Calculated properties

Compound; Symmetry; System; Functional; Remark; Result; expt.
CaAl3Ge; P1; -; PBEsol; -; bulk modulus B0 59 GPa; -
LaNi4Cu; P-6m2; neutral lanthanum vacancy, 36-atom cell; r2SCAN; -; "average outward relaxation of the first-neighbor shell around the defect -0.079 Å; largest displacement magnitude among host-lattice atoms 0.354 Å"; -
CoAl3; P63/mmc; -; r2SCAN; -; "a-axis length 4.116 Å; c 7.500 Å; crystal density 4.222 g/cm^3; average distance from each atom to its closest neighbor 2.416 Å; min. internuclear distance 2.376 Å"; -
ordered Zn0.25Cd0.75Se2; R-3; -; MACE-MPA-0 (machine-learned potential); -; mean atomic volume 24.8 Å3/atom; -
Hf3PTe3; P21/m; -; HSE06; -; calculated VBM–CBM gap 0.00 eV; -
ScIn3S6; P21/m; neutral S vacancy (site 1 of 6), 40-atom cell, from the pure elements; HSE06; doubtful: it includes the strain energy of another functional's geometry; E_form 1.76 eV; -
B5P2AsSb2; Imm2; -; r2SCAN; -; hole effective mass (harmonic mean over directions) 0.228 m0; -
tetragonal iron hemiboride; I4/mcm; -; r2SCAN; -; heat of formation -0.24 eV/atom; formation enthalpy = -71.13 kJ/mol (298 K)
HfAu6In; C2/m; -; WC; -; D(E) averaged from about 0.4 eV below to about 0.4 eV above EF 0.261 states/eV per atom; -
Li2TlAlSe4; I-4; neutral lithium vacancy (site 2 of 2), 32-atom cell, from the pure elements; PBEsol; -; E_form 3.26 eV; -
Zn6S5Se; C2; (100) surface, 11.5 Å film; PBEsol; -; VBM depth below vacuum 5.92 eV; -
ordered Ta0.5Nb0.5Mo(100) surface; Cmm2; 9.5 Å film; HSE12s+SOC; -; D(E) averaged from about 0.2 eV below to about 0.2 eV above EF 0.770 states/eV per atom; -
H2CoO2; P-3m1; nanosheet, 1 layer; HSE06; -; maximum local spin moment 2.711 Bohr magnetons; -
ScPt2In(110) surface; P4/mmm; 12.1 Å film; LDA; -; work function Φ 4.29 eV; -
Na2TiNi2S4; C2/m; (010) surface, 5.2 Å film; PBEsol; -; work function Φ 4.15 eV; -
MgBiO3; R-3; -; MACE-MPA-0 (machine-learned potential); -; "isotropic shear modulus μ (Hill approximation) 60.85 GPa; Young's modulus E in the Hill approximation 157.3 GPa; elastic tensor component C11 218.1 GPa; elastic tensor component C12 89.37 GPa; elastic tensor component C13 82.17 GPa; elastic tensor component C33 196.5 GPa"; -